Simulation summary

Q: What does r2SCAN on HSE06 geometries give for a pair made of a vacant In site and substitutional Zr on the In site in bixbyite In$_{2}$O$_{3}$ in Ia$\bar{3}$, no. 206 (charge -1, spin 1/2, on the In site with 6 O at a mean 2.18 Å and the In site with 6 O at a mean 2.19 Å, about C1 symmetry, nucleus: In with 6 O at 2.12 to 2.22 Å, 2.16 Å from the atom with the most spin) (remark: this charge is never the stable one)?
A: The quadrupolar coupling constant C$_{Q}$ of ¹¹⁵In is -96.6 MHz and the atomic spin population (Voronoi partitioning) is -0.007 electrons.